DFT results

We ran r2SCAN+rVV10 on TaAlBiOx glass (Ta:Al:Bi = 59:28:13) (remark: a learned potential made the glass) and found that its Cahill-Pohl minimum thermal conductivity at 300 K is 0.76 W/(m K), its Cahill-Pohl minimum thermal conductivity at high temperature is 0.81 W/(m K), its longitudinal speed of sound is 4.00 km/s and its transverse speed of sound is 2.24 km/s.
We ran r2SCAN+rVV10 on amorphous La92Hf8 oxynitride with 8% N (remark: a learned potential made the glass) and found that its Cahill-Pohl minimum thermal conductivity at 300 K is 0.67 W/(m K), its Cahill-Pohl minimum thermal conductivity at high temperature is 0.71 W/(m K), its longitudinal speed of sound is 4.29 km/s and its transverse speed of sound is 2.14 km/s.